DFT results

At the r²SCAN level, C at the (10-13)[1-210] symmetric tilt grain boundary in hcp Ru (most stable interstitial site, one solute atom per 0.67 nm²) (remark: this method missed its lab check) shows a segregation energy relative to an interstitial site in bulk Ru (negative = favorable segregation) of -1.34 eV.
According to r2SCAN+rVV10, the reaction Ru(tmm)(CO)3 → Ru(tmm)(CO)2* + CO (Ru(tmm)(CO)3 = tricarbonyl(trimethylenemethane)ruthenium) at a full inhibitor layer of butylamine (bound by BuNH2 → C4H11N*; 1.7 per nm²) on amorphous Si3N4 film surface with NH2 and NH site densities of 4.3 and 4.3 nm⁻², respectively (lateral cell area: 1.16 nm²) (remark: not checked against measurements; its edge-sharing tetrahedra may be unusually reactive; one patch of a glass that a learned potential made; the reference layer relaxed to a lower form; the slab has a lower form) has a reaction energy with the products still adsorbed, referenced to the separated reactants of 0.31 eV and a net reaction energy with reactants and products at infinite separation of 0.46 eV.
At the r2SCAN ΔSCF on r2SCAN+rVV10 geometries level, an Al atom (bonded to 3 C, and to O of the surface) of intact adsorbed AlMe3 on Mo(110)-(2×1) with 0.5 ML of O in threefold hollow sites (coverage = 0.89/nm2) (remark: its lab check passed, but had no case like this; its calibration, in a metal, may not carry over; at best metastable, as a reacted form is lower) shows an EB(Al 2p3/2) (EF = 0, calibrated to one experimental line) of 72.84 eV.
At the HSE06-D3//r2SCAN+rVV10 level, 2,2,6,6-tetramethyl-3,5-heptanedione (enol) adsorbed on amorphous SiO2 with 2.1 OSiMe3 and 2.1 OH per nm² (coverage 0.69 per nm², reacted: C12H23O2 (with CH3 from the surface, on Si)) (remark: not checked against measurements; one small patch, and a learned potential made the glass; the surface is metastable, as it has a lower form; other products may be lower) shows a reactive adsorption energy relative to the gas-phase molecule (negative = exothermic) of -1.17 eV.
According to PBEsol on HSE06 geometries, a hafnium–oxygen divacancy (V_Hf–V_O) in monoclinic HfO2 (P21/c, monoclinic) (charge -3, spin 1/2, on the O site with 3 Hf at a mean 2.08 Å, about C1 symmetry, nucleus: Hf with 6 O at 2.03 to 2.23 Å, with the most spin) (remark: hardly checked against measurements for such a metal; the orbital term is left out, and may be large; the isotropic part lacks core polarization) has an isotropic hyperfine coupling constant of ¹⁷⁷Hf of 260 MHz and a ¹⁷⁷Hf dipolar HFC A_dip (A∥ = A_iso + 2A_dip) of 15.0 MHz.
At the optB88-vdW//rev-vdW-DF2 level, the transfer of an acetylacetonate ligand from Rh(acac)(CO)* to the Rh(211) surface, leaving Rh(CO)* (acac: acetylacetonate) (remark: the same calculation in rev-vdW-DF2 missed its lab check) shows an Ea from the adsorbed reactant of 0.39 eV.
According to r²SCAN, a Ga atom (bonded to 4 O; 3.71 Å from the defect) at interstitial H (charge -1; as H on metal; nearest metals In at 1.7 Å, Zn at 3.2 Å, Ga at 3.4 Å, Ga at 3.7 Å and Zn at 3.8 Å) in low-density non-crystalline InGaZnO4 (mass density 4.75 g/cm³) (remark: such values missed their lab check; a learned potential made the glass; usually not the lowest form at this charge) has a C_Q (e²qQ/h) of ⁷¹Ga of 23.5 MHz and an electric field gradient asymmetry parameter of 0.31.
At the r2SCAN+rVV10 on rev-vdW-DF2 geometries level, an ordered monolayer of the phosphonic acid C12H24F3O3P (R-PO(OH)2 → RPO3H* + ½ H2, R = 12,12,12-trifluorododecyl) on clean Cu(111) single-crystal surface (packing density 3.04 molecules/nm², 1 per supercell) (remark: this kind of calculation missed its lab check; such changes were mostly too negative) shows a ΔWF upon coating of -0.37 eV.
According to r2SCAN+rVV10, the reaction O-H* + ZrCp(NMe2)3 → O-Zr(C5H5)(NMe2)2* + HNMe2 (first ligand exchange) on hydroxylated wurtzite ZnO(0001) with 5.6 bridging OH/nm² (1.08 nm² slab cell) (remark: other bonds change too; the polar slab has an unscreened field) has a Zr-O bond length of the newly formed bond in the product of 1.88 Å.
At the HSE06-D3(BJ)//r2SCAN+rVV10 level, the etch step (*Si)2(*SiH)SiH + H(g) → (*Si)(*SiH)SiH2 + *Si (H• breaking the Si-Si back bond; doped with As; As in place of a subsurface Si, two bonds from the site) on silicon (100) surface in the 2×1 reconstruction with one hydrogen atom at each end of every dimer (periodic slab with a lateral area of 1.18 nm²) (remark: not checked against measurements; a state is metallic, and so sensitive to the k-mesh; for very heavy doping, and the dopant's effect is uncertain by about 0.1 eV; its electronic state is in doubt) shows a ΔE_rxn from isolated reactants to product of -1.80 eV.
According to rev-vdW-DF2, the dissociation of adsorbed SiI4 into adsorbed SiI3 and I on Si/Ti-terminated C54 TiSi2(131) (a < b < c setting) (remark: this method missed its lab check; it probably has a faster way to split; no saddle, as the path falls straight to the products; a reactant or product has no intact minimum) has an E_max(proposed path) − E(gas-phase reactant) of -2.92 eV.
According to HSE06 on r2SCAN geometries, an In atom (bonded to 4 O; 3.05 Å from the defect) at interstitial H (charge -1; as H on metal; nearest metals Zn at 1.7 Å, Zn at 1.7 Å, Zn at 2.6 Å, In at 3.0 Å and Zn at 3.1 Å) in amorphous indium zinc oxide with an atomic In:Zn ratio of 1:3 (remark: such values missed their lab check, which had only other elements; a learned potential made the glass; usually not the lowest form at this charge; includes a lasting rearrangement of the glass) has a ¹¹⁵In NMR quadrupolar coupling parameter C_Q of 136 MHz.